Computed values

beta-Sn3N4 by MS2 -> calculated Eg 0.30 eV [observed: Sn3N4 (γ, spinel, Fd-3m): band gap = 1.55 eV]
RhTi5Sb2 (space group I4/mcm) by HSE06 -> calculated Eg 0.00 eV
Y4AgZn (space group P4/mmm), (110) surface, 5.0 Å film by HSE06 -> calculated Eg 0.00 eV
Ga4HgSb4Te (space group R3m) by PBEsol -> calculated Eg 0.00 eV
InAl5N5As (space group Cm) by HSE06 (remark: doubtful) -> calculated Eg 0.27 eV
NiCr4V5(101) (space group P4/mmm), 5.7 Å film by HSE06 -> calculated Eg 0.00 eV
AuZr2C(100) (space group Cmcm), 6.5 Å film by HSE06 -> calculated Eg 0.00 eV
AgNaN2O4 (space group Fdd2) by HSE06 (remark: doubtful: it relaxed to a cell whose proportions differ from the given one's by over 8%) -> calculated Eg 4.15 eV
H3SeBr (space group R3m) by PBEsol+D3 (remark: doubtful: it relaxed to a cell whose proportions differ from the given one's by over 8%) -> calculated Eg 4.30 eV
GeSc2Te4(100) (space group I-4m2), 5.8 Å film by PBEsol -> calculated Eg 0.65 eV
Mo5WGe6Si6 (space group Amm2) by r2SCAN+rVV10 -> calculated Eg 0.00 eV
Nb2ScSi2(100) (space group P4/mbm), 17.1 Å film by HISS -> calculated Eg 0.00 eV
Al2GaAs3(11-20) (space group P3m1), 6.0 Å film by PBEsol+D3 -> calculated Eg 0.34 eV
In4ZnCa, thin film exposing the (110) face, about 13 Å thick (on the ordered crystal's own axes), with Sr for the outermost Ca by HSE06 -> calculated Eg 0.00 eV
TcCl3 (space group C2/m) by HSE06+D3(BJ) (remark: doubtful) -> calculated Eg 0.72 eV
Nb3Ti7, thin film exposing the (100) face, about 13 Å thick (on the ordered crystal's own axes), with Ta for the outermost Ti by r2SCAN -> calculated Eg 0.00 eV
Sn6Cu4AuCo (space group C2/m) by HSE12 -> calculated Eg 0.00 eV
RhNiAl2 (space group Fm-3m), (110) surface, 12.4 Å film by HSE03+SOC -> calculated Eg 0.00 eV
CaLi4P2 (space group C2/m) by CAM-B3LYP -> calculated Eg 4.48 eV
Hf2PdNi3Al2 (space group P3m1), (11-20) surface, 6.1 Å film by r2SCAN -> calculated Eg 0.00 eV
YPtZnAl2 (space group I4mm), (100) surface, 6.1 Å film by PBEsol -> calculated Eg 0.00 eV
CrW3V4(110) (space group P4/mmm), 8.5 Å film by HSE06 -> calculated Eg 0.00 eV
ordered ZnSe0.6Te0.4(11-20) (space group R3m), 8.2 Å film by HSE06 -> calculated Eg 2.64 eV
AgLi2AsSeS3 (space group Cm) by MVS -> calculated Eg 1.75 eV